| Crystal | Space group | Case | Functional | Remark | Result |
|---|---|---|---|---|---|
| CaLaO4 | Cm | - | LDA | doubtful: it includes the strain energy of another functional's geometry | enthalpy of formation -2.71 eV/atom |
| Sc3ZnAl3Ge2 | P-62m | - | HISS | - | DOS within ~0.2 eV of E_F 0.338 states/eV per atom |
| YAg2In(110) surface | Fm-3m | 4.9-Å-thick slab | HSE06 | - | WF 3.65 eV |
| Ba2Ag2NiO2Se2 | I4/mmm | S_Se center, on 1 of 8 sublattice sites | PBEsol | - | ΔE_sub -0.11 eV |
| Al3Ga3N5P | P1 | - | B1WC | - | theoretical energy band gap 2.90 eV |
| RbKOsO2F4 | Cm | - | PBEsol | doubtful | hole effective mass m_h* harmonically averaged over directions 8.637 m₀ |
| FePt2 | I4/mmm | (101) surface, 13.2 Å film | HSE06 | doubtful: it includes the strain energy of another functional's geometry | specific surface energy 1.90 J/m^2 |
| YCuP | I41md | (110) surface, 5.5 Å film | r2SCAN+SOC | - | E_vac − E_CBM 3.27 eV |
| rhombohedral Sb | - | - | LDA (VWN) | doubtful: the k-mesh, or the interpolation on it, may be too coarse | DOS within ~0.4 eV of E_F 0.173 states/eV per atom |
| La3Co3Bi(0001) surface | P63/m | 6.3-Å-thick slab | r2SCAN | - | specific surface energy 1.05 J/m^2 |
| Fe6Al2B | P-62m | neutral Fe vacancy (13-fold site), 27-atom cell, from the pure elements | PET-OMat-S (machine-learned potential) | - | defect formation energy 1.50 eV |
| Sr2AsBr | I41/amd | - | SOGGA | - | elastic Debye temperature θ_D 231.0 K |
| Sc3As2S(10-10) surface | P-3m1 | 9.8-Å-thick slab | PBEsol | - | WF 3.79 eV |
| TeAsI | P21/m | neutral Te vacancy, 24-atom cell | DSH | - | theoretical max. energy gap near E_F 1.382 eV; theoretical energy separation between the highest filled and lowest empty states 1.382 eV |
| ZnIn2SnSb4 | I-42m | (100) surface, 12.8 Å film | LDA | - | E_vac − E_CBM 4.48 eV |
| MoFeCo3 | P1 | - | PBEsol | doubtful: it relaxed to a cell whose proportions differ from the given one's by over 8% | DOS within ~0.4 eV of E_F 1.288 states/eV per atom; spin polarisation of the electronic states near the Fermi level -16.33 %; isotropic shear modulus μ (Hill approximation) 102.0 GPa; Young's modulus E in the Hill approximation 266.8 GPa; highest spin moment of any atom 2.125 μ_B; MoFe4–MoCo4 mixing energy (I4/m endmembers as reference) 54.76 meV/atom |